Calculated properties

ScSeCl (Pmmn); rVV10 (remark: without LO-TO splitting); highest zone-center phonon frequency 307 cm-1
Bi2Se2Te (R3m), 2D slab, 1L; PBEsol+D3(BJ) (remark: doubtful); electron affinity 4.60 eV
HfGeSiN4 (I2_12_12_1), neutral Ge-on-Si antisite, 28-site supercell; DFT-r2SCAN; mean outward shift of the defect site's first shell of neighbours 0.102 Å; largest shift of a host atom 0.110 Å
Y8GaGe3Te4 (R-3m), As substituting for Ge, on 1 of 6 sublattice sites; DFT-HSE06; substitution energy -1.89 eV
TiNb(110) surface (I4/mmm), t_film = 11.4 Å; PET-OMAD-S (machine-learned potential); surface energy 1.97 J/m2
W2NiB2 (Immm); MACE-MPA-0 (machine-learned potential); volume 10.4 Å³/atom
ordered Sr0.5Ca0.5Ni2Sn (P-6m2); BEEF-vdW; density of states within about 0.4 eV of the Fermi level 0.658 states/eV per atom
MnCo2Al (Fm-3m), (110) surface, 4.0 Å film; DFT-PBEsol; surface energy 2.67 J/m2
As10Te3 (R-3m), neutral As-on-Te antisite (3-fold site), As-rich case, periodic cell with 52 atoms; DFT (LDA) (remark: doubtful: it includes the strain energy of another functional's geometry); formation energy 0.20 eV
Hf2Zr2CN (C2); DFT-r2SCAN; density 9.522 g/cm³; mean distance to the nearest neighbour 2.243 Å; mean distance from Zr to its 3 nearest neighbours 2.272 Å; mean distance from Hf to its 3 nearest neighbours 2.259 Å
Y2IrNi3As4 (P-4m2), Si substituting for As (site 1 of 3), on 1 of 16 sublattice sites; DFT-HSE06; density of states within about 0.4 eV of the Fermi level 0.322 states/eV per atom
SrHf3N4 (P63/mmc), neutral N vacancy (3-fold site), 48-atom cell, from the pure elements; SevenNet-l3i5 (machine-learned potential); formation energy 3.83 eV